Simulation summary

Ag3AsS4 [#31], +2.25% shear strain between [100] and [010] | HSE06 hybrid DFT | calculated minimum vertical band gap: 1.715 eV | hole effective mass mh* harmonically averaged over directions: 0.677 m_0 | energy relative to the unstrained structure: 0.479 meV per atom | shearing stress (τ): 0.298 GPa
Au2Cr [#139], +2.4% uniaxial strain along [001], other dimensions held | HSE06 hybrid DFT | calculated VBM–CBM gap: 0.00 eV
VLuO3 perovskite | OFR2 | calculated VBM–CBM gap: 0.00 eV
TlAg8 [#139] | DFT (PBEsol) (remark: without LO-TO splitting) | ω_max(Γ): 153 cm⁻¹
Mn2VSi [#123], +3% biaxial strain in the (001) plane | DFT (PBEsol) | orbital part of the moment on the most strongly magnetic element: 0.011 Bohr magnetons | energy relative to the unstrained structure: 26.25 meV per atom | average in-plane stress (σxx + σyy)/2 (tensile > 0): 12.54 GPa
AlInCu2S2Se2 [#1], at 1.5 GPa | HSE06 hybrid DFT | calculated minimum vertical band gap: 1.853 eV | hole effective mass mh* harmonically averaged over directions: 0.487 m_0
NiPbH6 [R-3m], +2.4% biaxial strain in the (10-10) plane | HSE06 hybrid DFT | calculated minimum vertical band gap: 3.081 eV | energy relative to the unstrained structure: 2.277 meV per atom | average in-plane stress (σxx + σyy)/2 (tensile > 0): 1.879 GPa
Sn2Pd2Nd [#139] | PET-OMat-S (machine-learned potential) | E_form: -0.72 eV/atom
Co2KS2 [#139] | r2SCAN meta-GGA | mean atomic volume: 18.5 Å³ per atom
SnCuLa3Se7 [#173], +2% biaxial strain in the (0001) plane | PET-OMAD-S (machine-learned potential) | mean atomic volume: 26.4 Å³ per atom
Ir2PtCoGe2Si6 [#6], -2% biaxial strain in the (001) plane | DFT (PBEsol) | mean atomic volume: 15.0 Å³ per atom
PtCo3Ga4 [R3], spins alternating (0001) planes | HSE06 hybrid DFT | calculated VBM–CBM gap: 0.34 eV
Al2CdO4 [#74] | r²SCAN+SOC | mean atomic volume: 10.6 Å³ per atom
Co6FeMn [#65] | PET-OMat-S (machine-learned potential) | mean atomic volume: 10.4 Å³ per atom
Ti3HfCN2 [#1], -0.8% uniaxial strain along [100] | HSE06 hybrid DFT | mean atomic volume: 11.5 Å³ per atom
SnPb4S3Se2 [#139] | PET-MAD-S 1.6 (machine-learned potential) | E_form: -0.63 eV/atom
monoclinic BiBaO3 [#12], +3% uniaxial strain along [001], other dimensions held | HSE06 hybrid DFT | calculated minimum vertical band gap: 2.018 eV | energy relative to the unstrained structure: 9.537 meV per atom | uniaxial stress σ (positive in tension): 6.042 GPa
MoTa2Se4Te2 [#156], +1.5% biaxial strain in the (0001) plane | r²SCAN+rVV10 | mean atomic volume: 24.7 Å³ per atom
Ta2CoCu [I4/mmm] | PET-OMat-S (machine-learned potential) | lowest optical-branch frequency at the BZ center (negative for an imaginary mode): 95.52 cm⁻¹
IrCo2TiSi5 [#156] | PET-OMat-S (machine-learned potential) | E_form: -0.53 eV/atom
Zn2GaFe3 [#123] | HSE06 hybrid DFT (remark: doubtful) | near-Fermi-level density of states (DOS, window half-width ≈ 0.2 eV): 0.256 states/eV per atom | degree of spin polarisation around EF: -24.23 %
In2RhHf6 [#189] | mTASK | near-Fermi-level density of states (DOS, window half-width ≈ 0.2 eV): 0.778 states/eV per atom
Zr4O2SbS [#187] | DFT (PBEsol) | bulk modulus B: 158 GPa
VAgO3 [#148] | r²SCANh | calculated minimum vertical band gap: 2.586 eV | median optical transition energy: 5.188 eV
CoNiAgCu [Pmm2] | DFT-LDA | mean atomic volume: 11.8 Å³ per atom
AuYOS [#67], +1% biaxial strain in the (001) plane | DFT (PBEsol) | mean atomic volume: 17.2 Å³ per atom
CSe2 [#167], at 1 GPa | r²SCAN+D3(BJ) | calculated minimum vertical band gap: 2.217 eV
VNb2S4Te2 [#156] | r²SCAN+D3(BJ) | magnetic moment: 0.13 Bohr magnetons per atom
In6AgPdNi4 [#10] | DFT (PBEsol) | E_form: -0.20 eV/atom
TaMoTiC3 [#156], -2% uniaxial strain along [0001] | HSE06 hybrid DFT | near-Fermi-level density of states (DOS, window half-width ≈ 0.2 eV): 0.261 states/eV per atom
W5Ti4Al [#123] | EAM (force field) (remark: doubtful: it relaxed to a cell whose proportions differ from the given one's by over 8%) | mean atomic volume: 16.6 Å³ per atom
WCa2SrN4 [#31] | HSE06 hybrid DFT | calculated minimum vertical band gap: 3.755 eV | median optical transition energy: 7.721 eV